Computed values

Task: estimate the DFT-PBEsol result for the band of the rock of CH3 bonded to Si (mixed with the antisymmetric Si-C stretch of CH3 bonded to Si; motion of the slab's own bonds; the 2nd highest in wavenumber of 3 such; 5 modes per cell) at the reacting site after the step O-H* + HfCl4 → O-HfCl3* + HCl on α-cristobalite SiO2(101) with OSi(CH3)3 and OH surface densities of 2.4 and 2.4 nm⁻², respectively (cell area 1.6 nm²) (remark: not checked against measurements; one of several forms of this termination; the product may have lower forms; less sure, as it couples to atoms that were held; rough, from few k-points).
Answer: sum of the two in-plane components of the infrared intensity per cell 610 km/mol